Simulation summary

r2SCAN meta-GGA gives half-Heusler ScPdSb a mass density of 7.11 g/cm^3, a decomposition energy (negative if stable) of -202 meV per atom and a cohesive energy of 4.70 eV per atom. r²SCAN+rVV10 gives PtS₂Br₆ [#2] a volume of 28.0 Å^3/atom. r2SCAN meta-GGA gives Sc₆Co₆Ni₁₆Al [#225] a calculated VBM–CBM gap of 0.00 eV. r²SCANh predicts that Lu2SeF4 [R-3m] has a heat of formation of -3.84 eV per atom. r2SCAN meta-GGA gives Li₄NCl [#166] a heat of formation of -1.01 eV per atom. r2SCAN meta-GGA predicts that MnFe₃B [#59] has a heat of formation of -0.17 eV per atom. r2SCAN meta-GGA gives BaAgSb [P63/mmc] an electronic part of the relative permittivity at the r²SCAN level of 12.49. rev-vdW-DF2 predicts that gamma-PdCl₂ [#14] has a net magnetic moment μ of 0.00 μ_B/atom. r2SCAN meta-GGA predicts that LaLuF6 [C2/m] has a calculated E_g^dir of 6.97 eV. r2SCAN meta-GGA predicts that Ag₂Sr(CO₃)₂ [#166] has a heat of formation of -1.47 eV per atom. r2SCAN meta-GGA predicts that LaRh₃Ir₂ [#191] (no spin) has a volume of 17.5 Å^3/atom. HSEsol predicts that LiYP₂Se₆ [#163] has a calculated VBM–CBM gap of 2.59 eV. r²SCAN+rVV10 gives NaPt₂AlO₆ [#12] an average sound velocity v_m of 2.27 km s⁻¹, a maximum sound velocity over all directions of 6.70 km s⁻¹, a minimum sound velocity over all directions of 1.35 km s⁻¹, an acoustic impedance Z (polycrystal) of 30.3 MRayl and a minimum lattice thermal conductivity at room temperature (Cahill model) of 0.88 W m-1 K-1. r²SCAN+rVV10 gives RbCd4As3 [R-3m] a mass density of 5.90 g/cm^3, a decomposition energy (negative if stable) of -9 meV per atom and a cohesive energy of 2.25 eV per atom. HSEsol predicts that Mg₂ZnP₂ [#156] has a calculated VBM–CBM gap of 1.58 eV. HSE06 hybrid DFT gives In₂Po₂Te [#9] a calculated VBM–CBM gap of 0.66 eV. HSEsol predicts that NaCa₂InS₄ [#65] has a net magnetic moment μ of 0.00 μ_B/atom. r2SCAN meta-GGA predicts that Na₂CrS₂ [#72] has a calculated VBM–CBM gap of 0.80 eV. r2SCAN meta-GGA predicts that Sc₆Ru₂Al [#71] has a calculated VBM–CBM gap of 0.00 eV. r²SCAN+U gives NaCrF₃ [#15] a mass density of 3.35 g/cm^3 and a decomposition energy (negative if stable) of 81 meV per atom. r2SCAN meta-GGA gives NaLa₂PS₂ [#194] a heat of formation of -2.00 eV per atom. r²SCANh predicts that Fe₃O₄ [#74] has a calculated VBM–CBM gap of 0.00 eV. r2SCAN meta-GGA predicts that HgAl(CO₃)₂ [#148] has a heat of formation of -1.63 eV per atom. r2SCAN meta-GGA gives Th₂Pd₅In₄ [#160] a volume of 21.7 Å^3/atom. r2SCAN meta-GGA predicts that Be₃MnN₃ [#20] has a mass density of 3.63 g/cm^3, a decomposition energy (negative if stable) of 163 meV per atom and a cohesive energy of 5.02 eV per atom. r2SCAN meta-GGA predicts that LaCuW₂O₈ [#2] has a heat of formation of -2.46 eV per atom. r2SCAN meta-GGA gives Ni₆GeS₂ [#107] a mass density of 7.36 g/cm^3, a decomposition energy (negative if stable) of 42 meV per atom, a cohesive energy of 4.50 eV per atom and a Fermi-level density of states of 0.52 per eV per atom. r2SCAN meta-GGA gives La₂CdAl₃ [#166] a heat of formation of -0.49 eV per atom. GGA-PBE gives LiBC [#216] a net magnetic moment μ of 0.00 μ_B/atom. HSE06 hybrid DFT predicts that CsNbBr₆ [#216] has a calculated VBM–CBM gap of 2.30 eV. r²SCAN+U gives Cs₉Cr₅O₁₂Cl₁₂ [#87] a calculated E_g^dir of 1.46 eV. HSE06 hybrid DFT gives KMgAl2P3 [P42/mmc] a calculated E_g^dir of 1.35 eV.